First-principles data

Formula, Symmetry, System, Theory, Remark, Magnetic moment [μB per atom]
(110) B2 NpAs surface, -, film 12.1 angstroms in thickness, MS-PBEl, -, 2.02
Fe2Co3Ir7, Cmmm, -, DFT-r2SCAN, -, 0.98
NaBa2RuO6, -, "(110)-cut slab, ca. 12 Å thick, outermost oxygen exchanged for nitrogen", DFT-r2SCAN, -, 0.00
(110) Ir4CoAl5 surface, P4/mmm, film 8.4 angstroms in thickness, BEEF-vdW, -, 0.03
FeIr3Zn2, Cmmm, "(010) surface, 19.0 Å film", DFT-HSE06, -, 0.75
(110) MnIrCoAl surface, F-43m, film 4.1 angstroms in thickness, DFT-r2SCAN, doubtful, 1.59
TiW2Mn, F-43m, "(110) surface, 10.8 Å film", DFT-r2SCAN, -, 0.33
(110) NaCoF3 surface, Cmcm, film 11.4 angstroms in thickness, r2SCAN+rVV10, -, 0.60
Fe3Sn, Pm-3m, "(111) surface, 8.6 Å film", TM, -, 1.76
Fe6In2B, P-62m, -, DFT-HSE06, -, 1.86
BaCo2N2, -, "(101)-cut slab, thickness ≈ 8 Å, indices referred to the ordered cell, Cu substituted for the outermost Co", DFT-HSE06, -, 0.40
(101) Fe2Pt2Ni3 surface, I4/mmm, film 7.8 angstroms in thickness, DFT-PBEsol, -, 1.18